Calculated properties

Formula & Functional & Remark & Result \\
\hline
stepped Ta(110) surface with a single Hf adatom at a close-packed step & transition-state theory on r2SCAN+rVV10 with PBEsol's prefactor & this method missed its lab check on barriers; the program warned about an electronic state; the slab's magnetism may be an artefact; the prefactor is assumed, and may be tenfold off & rate constant k(25 °C) per path for descent of the step by the exchange mechanism 2900 s⁻¹; rate constant k(100 °C) per path for descent of the step by the exchange mechanism 160000 s⁻¹; rate constant k(250 °C) per path for descent of the step by the exchange mechanism 1.5e+07 s⁻¹; rate constant k(400 °C) per path for descent of the step by the exchange mechanism 1.9e+08 s⁻¹ \\
stepped Au(100) surface with a single In adatom at a close-packed step & transition-state theory on RPBE with r2SCAN+rVV10's prefactor & the same calculation in r2SCAN+rVV10 missed its lab check on barriers; the prefactor is assumed, and may be tenfold off & rate constant k(25 °C) per path for descent of the step by the exchange mechanism 2.8e+06 s⁻¹; rate constant k(100 °C) per path for descent of the step by the exchange mechanism 4.5e+07 s⁻¹; rate constant k(250 °C) per path for descent of the step by the exchange mechanism 1.1e+09 s⁻¹; rate constant k(400 °C) per path for descent of the step by the exchange mechanism 6.3e+09 s⁻¹ \\
adsorbed Ru monomer at a type-B step (triangular microfacet) on Pd(111) & transition-state theory on RPBE with PBEsol's prefactor & the same calculation in r2SCAN+rVV10 missed its lab check on barriers; the adatom is metastable, as it's lower once it enters or rearranges the surface; the slab's magnetism may be an artefact; the prefactor is assumed, and may be tenfold off; only a scale, as the barrier is under 3 kT & rate constant k(25 °C) per path for descent of the step by the exchange mechanism 1.9e+12 s⁻¹; rate constant k(100 °C) per path for descent of the step by the exchange mechanism 2e+12 s⁻¹; rate constant k(250 °C) per path for descent of the step by the exchange mechanism 2.1e+12 s⁻¹; rate constant k(400 °C) per path for descent of the step by the exchange mechanism 2.2e+12 s⁻¹ \\
stepped Mo(110) surface with a single Zr adatom at a close-packed step & transition-state theory on PBEsol with r2SCAN+rVV10's prefactor & the same calculation in r2SCAN+rVV10 missed its lab check on barriers; the prefactor is assumed, and may be tenfold off & rate constant k(25 °C) per path for descent of the step by the exchange mechanism 0.0022 s⁻¹; rate constant k(100 °C) per path for descent of the step by the exchange mechanism 2.1 s⁻¹; rate constant k(250 °C) per path for descent of the step by the exchange mechanism 5500 s⁻¹; rate constant k(400 °C) per path for descent of the step by the exchange mechanism 430000 s⁻¹ \\
a single Sn adatom at an A step (with a square microfacet) of Hf(0001) & transition-state theory on RPBE with PBEsol's prefactor & the same calculation in r2SCAN+rVV10 missed its lab check on barriers; the slab's magnetism may be an artefact; the prefactor is assumed, and may be tenfold off & rate constant k(25 °C) per path for descent of the step by the exchange mechanism 130000 s⁻¹; rate constant k(100 °C) per path for descent of the step by the exchange mechanism 3.5e+06 s⁻¹; rate constant k(250 °C) per path for descent of the step by the exchange mechanism 1.5e+08 s⁻¹; rate constant k(400 °C) per path for descent of the step by the exchange mechanism 1.2e+09 s⁻¹ \\
a single Mn adatom at a close-packed step of Rh(100) & transition-state theory on r2SCAN+rVV10 with PBEsol's prefactor & this method missed its lab check on barriers; the program warned about an electronic state; the slab's magnetism may be an artefact; the prefactor is assumed, and may be tenfold off & rate constant k(25 °C) per path for descent of the step by the exchange mechanism 4.1e-09 s⁻¹; rate constant k(100 °C) per path for descent of the step by the exchange mechanism 6.5e-05 s⁻¹; rate constant k(250 °C) per path for descent of the step by the exchange mechanism 4.1 s⁻¹; rate constant k(400 °C) per path for descent of the step by the exchange mechanism 1900 s⁻¹ \\
adsorbed Ag monomer at a type-B step (triangular microfacet) on Zn(0001) & transition-state theory on PBEsol with r2SCAN+rVV10's prefactor & the same calculation in r2SCAN+rVV10 missed its lab check on barriers; the prefactor is assumed, and may be tenfold off; only a scale, as the barrier is under 3 kT & rate constant k(25 °C) per path for descent of the step by the exchange mechanism 1.1e+12 s⁻¹; rate constant k(100 °C) per path for descent of the step by the exchange mechanism 1.1e+12 s⁻¹; rate constant k(250 °C) per path for descent of the step by the exchange mechanism 1.1e+12 s⁻¹; rate constant k(400 °C) per path for descent of the step by the exchange mechanism 1.2e+12 s⁻¹ \\
a single Pd adatom at a B step (with a triangular microfacet) of Pt(111) & transition-state theory on PBEsol & the same calculation in r2SCAN+rVV10 missed its lab check on barriers; the prefactor is assumed, and may be tenfold off & rate constant k(25 °C) per path for descent of the step by the exchange mechanism 0.0026 s⁻¹; rate constant k(100 °C) per path for descent of the step by the exchange mechanism 2.5 s⁻¹; rate constant k(250 °C) per path for descent of the step by the exchange mechanism 6600 s⁻¹; rate constant k(400 °C) per path for descent of the step by the exchange mechanism 520000 s⁻¹ \\
stepped V(110) surface with a single W adatom at a close-packed step & transition-state theory on PBEsol & the same calculation in r2SCAN+rVV10 missed its lab check on barriers; the adatom is metastable, as it's lower once it enters or rearranges the surface; the prefactor is assumed, and may be tenfold off; only a scale, as the barrier is under 3 kT & rate constant k(250 °C) per path for descent of the step by the exchange mechanism 1.1e+11 s⁻¹; rate constant k(400 °C) per path for descent of the step by the exchange mechanism 2e+11 s⁻¹ \\
single Al adatom at a B-type step on Al(111) with 50% Zn in the edge row, at every other site & transition-state theory on RPBE with r2SCAN+rVV10's prefactor & the same calculation in r2SCAN+rVV10 missed its lab check on barriers; the adatom is metastable, as it's lower once it enters or rearranges the surface; the added element's arrangement is assumed; the prefactor is assumed, and may be tenfold off & rate constant k(25 °C) per path for descent of the step by the exchange mechanism 1.7e+09 s⁻¹; rate constant k(100 °C) per path for descent of the step by the exchange mechanism 7.9e+09 s⁻¹; rate constant k(250 °C) per path for descent of the step by the exchange mechanism 4.5e+10 s⁻¹; rate constant k(400 °C) per path for descent of the step by the exchange mechanism 1.2e+11 s⁻¹ \\
one Sn adatom at the A step of Ru(0001), the step with a square microfacet & transition-state theory on r2SCAN+rVV10 with PBEsol's prefactor & this method missed its lab check on barriers; the program warned about an electronic state; the slab's magnetism may be an artefact; the prefactor is assumed, and may be tenfold off & rate constant k(25 °C) per path for descent of the step by the exchange mechanism 0.48 s⁻¹; rate constant k(100 °C) per path for descent of the step by the exchange mechanism 150 s⁻¹; rate constant k(250 °C) per path for descent of the step by the exchange mechanism 110000 s⁻¹; rate constant k(400 °C) per path for descent of the step by the exchange mechanism 4.3e+06 s⁻¹ \\
adsorbed Mo monomer at a type-B step (triangular microfacet) on Ag(111) & transition-state theory on PBEsol with r2SCAN+rVV10's prefactor & the same calculation in r2SCAN+rVV10 missed its lab check on barriers; the adatom is metastable, as it's lower once it enters or rearranges the surface; the prefactor is assumed, and may be tenfold off & rate constant k(25 °C) per path for descent of the step by the exchange mechanism 5.4e+10 s⁻¹ \\